PBEsol ΔSCF on r²SCAN+rVV10 geometries gives a surface Zr atom (bonded to 7 O and H; 1.2 Å below the adsorbate-free surface's top heavy atom) beside intact adsorbed SiH2(NEt2)2 on surface-hydroxylated m-ZrO2(-111) (4.5 OH_br/nm²) (coverage 0.75 per nm²) (remark: its lab check passed, but had no case like this; a bond of the surface opens; less sure for a transition metal in a compound) a core-level Zr 3d5/2 binding-energy shift (relative to the substrate's own line) of 0.21 eV.